compound; case; theory; remark; ⁶⁹Ga quadrupolar coupling constant C_Q [MHz]; site spin magnetisation (Voronoi-cell integration) [electrons]
wurtzite gallium(III) nitride; B_Ga-Ca_Ga associate, charge 0, spin 1/2, about Cs symmetry, nucleus: Ga with 4 N at 1.88 to 1.96 Å, 1.96 Å from the atom with the most spin, mean of 2 alike; r²SCAN on HSE06 geometries; -; 18.0; -0.006
monoclinic gallia; V_O-V_O associate, charge +1, spin 1/2, on the O site with 3 Ga at a mean 1.91 Å and the O site with 3 Ga at a mean 1.87 Å, about C1 symmetry, nucleus: Ga with 5 O at 1.90 to 2.03 Å, 3.42 Å from the atom with the most spin; PBEsol on HSE06 geometries; this charge is never the stable one; 24.2; 0.031